Computed values

(11-20) Au2Ti2C surface [R-3m], 10.6 Å thick film; r2SCAN; electronic density of states near the Fermi level (within about 0.2 eV): 0.610 states/eV per atom